Simulation summary

Within LDA, MgSnBr6 (space group R-3) (+1.5% biaxial strain in the (0001) plane) is found to have a volume per atom of 27.0 A^3/atom.
CuInSiS4 (space group I-4) (+1% biaxial strain in the (001) plane) was studied in vdW-DF-cx, where its volume per atom equals 21.6 A^3/atom.
Within BEEF-vdW, InSbCl6 (space group P312) is found to have a volume per atom of 30.8 A^3/atom.
Zr2AgIn (space group Pmmm) was studied in PBEsol, where its volume per atom equals 20.2 A^3/atom.
RuIr2 (space group P-3m1) was studied in PET-OMAD-S (machine-learned potential), where its volume per atom equals 13.8 A^3/atom.
Within PET-OMat-S (machine-learned potential), Ga2BP3 (space group I-4m2) is found to have a volume per atom of 17.5 A^3/atom.
GaAl2P2As (space group I-4m2) (+3% uniaxial strain along [110]) was studied in PBEsol+D3, where its volume per atom equals 21.2 A^3/atom.
LaPdP (space group P6_3/mmc) was studied in AM05, where its volume per atom equals 20.4 A^3/atom.